When GeTe (space group R3m) (polar rhombohedral structure, in tension along [10-1-1], other stresses relaxed) is calculated with r2SCAN, the length of the most stretched Ge–Te bond at 0% tensile strain is 3.297 Å, the length of the most stretched Ge–Te bond at 1% tensile strain is 3.340 Å, the length of the most stretched Ge–Te bond at 2.5% tensile strain is 3.404 Å, the length of the most stretched Ge–Te bond at 5% tensile strain is 3.511 Å, the length of the most stretched Ge–Te bond at 5.6% tensile strain is 3.534 Å and the length of the most stretched Ge–Te bond at 6.2% tensile strain is 3.559 Å.